## P substituting for Ni at the Σ5 (210)[001] symmetric tilt grain boundary in NiAl with the CsCl structure, replacing nickel 2.7 Å from the grain-boundary plane, one solute atom for every 0.73 nm²
r²SCAN results
remark: not checked against measurements
impurity segregation energy with respect to a substitutional lattice site in bulk NiAl (negative if bound): -0.65 eV